When a C atom (in C7H9O2Si; bonded to H and 2 C; one of 5 alike) of the adsorbed product of the step O-SiPh(OMe)2* + H2O → O-SiPh(OH)(OMe)* + MeOH (earlier: SiPh(OMe)3 binds at O-H and loses OMe as MeOH) on amorphous SiO2 bearing 4.1 OH groups per square nanometer (coverage 0.69 per nm²) is calculated with r²SCAN on r²SCAN+rVV10 geometries (remark: one small patch, and a learned potential made the glass; the surface is metastable, as it has a lower form; the product may have lower forms), the atoms-in-molecules (AIM) charge on C in the ground state is -0.11 e, the Bader atomic charge q(C) in the core-hole final state, hole charge counted is -1.24 e, the increase in the adsorbate's Bader electron population with the core hole (an overestimate of the charge transfer) is 0.06 and the spread of the C 1s initial-state shifts across like atoms (highest minus lowest) is 0.27 eV.
We ran r²SCAN on r²SCAN+rVV10 geometries on a C atom (bonded to 3 H and Si; one of 3 alike) of intact adsorbed SiMe3(NMe2) on bare Co(0001) (coverage 1.19 per nm²) and found that its atoms-in-molecules (AIM) charge on C in the ground state is -0.80 e and its spread of the C 1s initial-state shifts across like atoms (highest minus lowest) is 0.15 eV.
When a C atom (bonded to 3 H and In; one of 3 alike) of intact adsorbed InMe3 on (111) face of TiN with a full O adlayer, one-third H-capped, occupying the positions of the missing next N layer (coverage 1.08 per nm²) is calculated with r²SCAN on r²SCAN+rVV10 geometries (remark: an idealized termination), the atoms-in-molecules (AIM) charge on C in the ground state is -0.43 e.
When a C atom (bonded to 6 Ti at 2.02 to 2.16 Å; 4.0 Å from the defect's centre; 2.0 Å into the electrode from the electrode's outer plane) at O on C's site (2.1 Å into the electrode from the electrode's outer plane) in a stack of monoclinic HfO2(001) between Ti3AlC(001) electrodes is calculated with r²SCAN (remark: one small model of the interface; the stack's own moments are left out), the carbon net charge from Bader partitioning of the ground-state density is -2.31 e.
We ran r²SCAN on r²SCAN+rVV10 geometries on a C atom (in C5H11O2; bonded to 4 C) of reacted tBuCOOH (turned into C5H11O2 (with H from the slab, on Si)) on Si0.5Ge0.5(100)-(2×1), with one H on each dimer atom (coverage 0.82 per nm²) (remark: one random arrangement of the alloy; other products may be lower) and found that its atoms-in-molecules (AIM) charge on C in the ground state is 0.09 e, its Bader atomic charge q(C) in the core-hole final state, hole charge counted is -0.99 e and its increase in the adsorbate's Bader electron population with the core hole (an overestimate of the charge transfer) is 0.11.
We ran r²SCAN on r²SCAN+rVV10 geometries on a C atom (bonded to H and 2 C, and to Mo of the surface) of intact adsorbed acetylacetone (enol) on bare Mo(110) (coverage 0.89 per nm²) and found that its atoms-in-molecules (AIM) charge on C in the ground state is -0.17 e, its Bader atomic charge q(C) in the core-hole final state, hole charge counted is -1.27 e and its increase in the adsorbate's Bader electron population with the core hole (an overestimate of the charge transfer) is 0.84.
We ran r²SCAN on r²SCAN+rVV10 geometries on a C atom (bonded to 3 H and In; one of 2 alike) of intact adsorbed InMe3 on clean C54-TiSi2(001) slab (coverage 0.64 per nm²) (remark: the thin slab distorts; the surface is metastable, as it has a lower form; at best metastable, as a reacted form is lower) and found that its atoms-in-molecules (AIM) charge on C in the ground state is -0.38 e, its Bader atomic charge q(C) in the core-hole final state, hole charge counted is -1.21 e and its increase in the adsorbate's Bader electron population with the core hole (an overestimate of the charge transfer) is 0.49.
When a C atom (bonded to 3 H and N; one of 6 alike) of gaseous (cyclopentadienyl)tris(dimethylamido)hafnium (HfCp(NMe2)3) (isolated molecule) is calculated with r²SCAN on r²SCAN+rVV10 geometries, the atoms-in-molecules (AIM) charge on C in the ground state is 0.41 e, the Bader atomic charge q(C) in the core-hole final state, hole charge counted is -0.76 e and the spread of the C 1s initial-state shifts across like atoms (highest minus lowest) is 0.30 eV.
We ran r²SCAN on r²SCAN+rVV10 geometries on a C atom (in CO; bonded to O, and to 3 W of the surface) of reacted tricarbonyl(2,3-dimethylbutadiene)ruthenium (split into C8H10O2Ru (on W) and CO (on W)) on W(110) (clean surface) (coverage 0.88 per nm²) (remark: other products may be lower) and found that its atoms-in-molecules (AIM) charge on C in the ground state is 0.48 e, its Bader atomic charge q(C) in the core-hole final state, hole charge counted is -0.20 e and its increase in the adsorbate's Bader electron population with the core hole (an overestimate of the charge transfer) is 1.10.
When a C atom (in C9H9O3Ru; bonded to O and Ru, and to Pt of the surface; one of 2 alike) of the adsorbed product of the step Ru(dmbd)(CO)3 → C9H9O3Ru* + H* (Ru(dmbd)(CO)3 dissociates at a C-H bond of one of the diene's methyls; dmbd = 2,3-dimethylbutadiene) on Pt(111) (clean surface) (coverage 0.94 per nm²) is calculated with r²SCAN on r²SCAN+rVV10 geometries (remark: the program warned about the relaxation's electronic state; the product may have lower forms), the atoms-in-molecules (AIM) charge on C in the ground state is 0.90 e, the Bader atomic charge q(C) in the core-hole final state, hole charge counted is 0.20 e, the increase in the adsorbate's Bader electron population with the core hole (an overestimate of the charge transfer) is 1.03 and the spread of the C 1s initial-state shifts across like atoms (highest minus lowest) is 0.18 eV.
When a C atom (in C2H5Zn; bonded to 2 H, C and Zn) of the adsorbed product of the step O-H* + ZnEt2 → O-ZnEt* + C2H6 on hydroxylated anatase TiO2(001), with 4.7 terminal OH per nm² (coverage 0.78 per nm²) is calculated with r²SCAN on r²SCAN+rVV10 geometries (remark: the real surface's full reconstruction is left out; the product may have lower forms), the atoms-in-molecules (AIM) charge on C in the ground state is -0.28 e, the Bader atomic charge q(C) in the core-hole final state, hole charge counted is -1.12 e and the increase in the adsorbate's Bader electron population with the core hole (an overestimate of the charge transfer) is 0.16.
When a C atom (in C9H24HfN3; bonded to 3 H and N; one of 3 alike) of the adsorbed product of the step O-H* + Hf(NEtMe)4 → O-Hf(NEtMe)3* + HNEtMe on hydroxylated β-Ga2O3(010), with 5.8 terminal OH and 5.8 bridging OH per nm² (coverage 0.73 per nm²) is calculated with r²SCAN on r²SCAN+rVV10 geometries (remark: the product may have lower forms), the atoms-in-molecules (AIM) charge on C in the ground state is 0.41 e, the Bader atomic charge q(C) in the core-hole final state, hole charge counted is -0.79 e, the increase in the adsorbate's Bader electron population with the core hole (an overestimate of the charge transfer) is 0.11 and the spread of the C 1s initial-state shifts across like atoms (highest minus lowest) is 0.27 eV.
We ran r²SCAN on r²SCAN+rVV10 geometries on a C atom (bonded to 3 H and C; one of 2 alike) of intact adsorbed acetylacetone (enol) on clean NiSi(010) (Pnma setting, b the shortest axis) (coverage 0.89 per nm²) (remark: the thin slab distorts; the surface is metastable, as it has a lower form) and found that its atoms-in-molecules (AIM) charge on C in the ground state is 0.07 e, its Bader atomic charge q(C) in the core-hole final state, hole charge counted is -1.11 e, its increase in the adsorbate's Bader electron population with the core hole (an overestimate of the charge transfer) is 0.46 and its spread of the C 1s initial-state shifts across like atoms (highest minus lowest) is 0.08 eV.
When a C atom (in C6H12; bonded to H and 2 C, and to Ru of the surface; C-C 1.49 to 1.54 Å, C-surface Ru 2.17 Å) of reacted 3-hexyne (turned into C6H11 (with H from the slab, on H and Ru)) on Ru(0001), with a full layer of H in fcc hollows (coverage 0.99 per nm²) is calculated with r²SCAN on r²SCAN+rVV10 geometries (remark: other products may be lower), the atoms-in-molecules (AIM) charge on C in the ground state is -0.18 e, the Bader atomic charge q(C) in the core-hole final state, hole charge counted is -1.02 e and the increase in the adsorbate's Bader electron population with the core hole (an overestimate of the charge transfer) is 0.83.
We ran r²SCAN on r²SCAN+rVV10 geometries on a C atom (bonded to 2 F and 2 C; one of 4 alike) of gaseous octafluorocyclobutane (C4F8) (isolated molecule) and found that its atoms-in-molecules (AIM) charge on C in the ground state is 1.30 e and its Bader atomic charge q(C) in the core-hole final state, hole charge counted is 0.41 e.
When a C atom (bonded to 3 H and C) of intact adsorbed acetic acid on adsorbate-free Si(100) with buckled Si-Si dimers in a p(2×2) arrangement (coverage 0.85 per nm²) is calculated with r²SCAN on r²SCAN+rVV10 geometries, the atoms-in-molecules (AIM) charge on C in the ground state is 0.07 e, the Bader atomic charge q(C) in the core-hole final state, hole charge counted is -1.11 e and the increase in the adsorbate's Bader electron population with the core hole (an overestimate of the charge transfer) is 0.29.
When a C atom (bonded to H and 2 C, and to Si of the surface; one of 2 alike) of intact adsorbed CpH on pristine CoSi2(111) terminated by a complete Si–Co–Si triple layer (coverage 0.91 per nm²) is calculated with r²SCAN on r²SCAN+rVV10 geometries, the atoms-in-molecules (AIM) charge on C in the ground state is -0.55 e, the Bader atomic charge q(C) in the core-hole final state, hole charge counted is -1.29 e and the increase in the adsorbate's Bader electron population with the core hole (an overestimate of the charge transfer) is 0.65.
When an Al-for-Si substitution adjacent to a C vacancy (AlSi–VC) in 4H-SiC (#186) (4H polytype, charge +1, on the C site with 4 Si at 1.89 Å and the Si site with 4 C at 1.88 to 1.89 Å) is calculated with r²SCAN (remark: the vacancy's electrons may be shared out unevenly), the C Bader charge (mean of 3 atoms, 2.4 Å from defect centre) is -2.78 e, the Si Bader charge (mean of 3 atoms, 2.5 Å from defect centre) is 2.15 e, the C Bader charge (mean of 6 atoms, 3.2 Å from defect centre) is -2.70 e, the Si Bader charge (mean of 3 atoms, 3.8 Å from defect centre) is 2.73 e and the C Bader charge (mean of 4 atoms, 4.0 Å from defect centre) is -2.71 e.
We ran r²SCAN on r²SCAN+rVV10 geometries on a C atom (in C5HF6O2; bonded to H and 2 C) of reacted hexafluoroacetylacetone (enol) (split into C5HF6O2 (on Al) and H (on O)) on clean (0001)-oriented α-Al2O3 surface (coverage 0.73 per nm²) (remark: other products may be lower) and found that its atoms-in-molecules (AIM) charge on C in the ground state is 0.18 e.
We ran r²SCAN on r²SCAN+rVV10 geometries on a C atom (in C5HF6O2; bonded to H and 2 C) of reacted hexafluoroacetylacetone (enol) (split into C5HF6O2 (on Zr) and H (on O)) on bare (-111) surface of monoclinic ZrO2 (coverage 0.75 per nm²) (remark: other products may be lower) and found that its atoms-in-molecules (AIM) charge on C in the ground state is -0.01 e, its Bader atomic charge q(C) in the core-hole final state, hole charge counted is -1.24 e and its increase in the adsorbate's Bader electron population with the core hole (an overestimate of the charge transfer) is 0.16.
When a C atom (bonded to H, 2 C and Ru; one of 6 alike) of intact adsorbed RuCp2 on Ir(111) (clean surface) (coverage 0.98 per nm²) is calculated with r²SCAN on r²SCAN+rVV10 geometries (remark: partly dissociated, with a bond stretched by over 18%; at best metastable, as a reacted form is lower), the atoms-in-molecules (AIM) charge on C in the ground state is -0.15 e, the Bader atomic charge q(C) in the core-hole final state, hole charge counted is -1.23 e, the increase in the adsorbate's Bader electron population with the core hole (an overestimate of the charge transfer) is 0.90 and the spread of the C 1s initial-state shifts across like atoms (highest minus lowest) is 0.50 eV.
When a C-for-N substitution adjacent to a C-for-Si substitution (CN–CSi) in β-Si3N4 (charge -3, on the N site with 3 Si at 1.73 to 1.74 Å, atom: C with 1 C at 1.37 Å and 2 Si at 1.81 to 1.82 Å, part of the defect) is calculated with r²SCAN, the QTAIM atomic charge of C in the ground state is -1.54 e.
We ran r²SCAN on r²SCAN+rVV10 geometries on a C atom (in C6H16HfN2; bonded to 3 H and C; C-C 1.53 Å) of the adsorbed product of the step O-H* + O-Hf(NEtMe)3* → (O)2Hf(NEtMe)2* + HNEtMe (earlier: Hf(NEtMe)4 binds at O-H and loses NEtMe as HNEtMe) on (-111)-oriented monoclinic HfO2 after surface hydroxylation (2.3 × 10¹⁴ terminal and 2.3 × 10¹⁴ bridging OH groups/cm²) (coverage 0.76 per nm²) (remark: the product may have lower forms) and found that its atoms-in-molecules (AIM) charge on C in the ground state is 0.00 e, its Bader atomic charge q(C) in the core-hole final state, hole charge counted is -1.11 e and its increase in the adsorbate's Bader electron population with the core hole (an overestimate of the charge transfer) is 0.16.
When the C interstitial (C_{i}) in NiAl (#221) (another low site, C next to 2 Al and 4 Ni, 1.43 Å from the nearest ideal Al site) is calculated with r²SCAN, the Bader charge on C is -1.88 e and the C Bader volume is 10.9 Å3.